Calculated properties

| crystal | space group | functional | remark | result |
|---|---|---|---|---|
| ScRu2 | Fd-3m | PBEsol+SOC | - | electronic density of states near the Fermi level (within about 0.2 eV) 1.013 states/eV per atom |
| InAlS2 | I-42d | DFT (LDA) | doubtful: it relaxed to a cell whose proportions differ from the given one's by over 8% | reciprocal of the direction-averaged inverse hole effective mass 0.418 m₀ |